Simulation summary

Within optB88-vdW//rev-vdW-DF2, AlH2(dmap) adsorbed on Al-terminated Ni2Al3(10-11) (dmap: 1-dimethylamino-2-propoxide) (remark: the same calculation in rev-vdW-DF2 missed its lab check on binding energies) is found to have a free energy of adsorption with harmonic vibrational contributions at 200 °C and 10 Pa of -1.03 eV, a free energy of adsorption with harmonic vibrational contributions at 300 °C and 10 Pa of -0.72 eV and a free energy of adsorption with harmonic vibrational contributions at 400 °C and 10 Pa of -0.42 eV.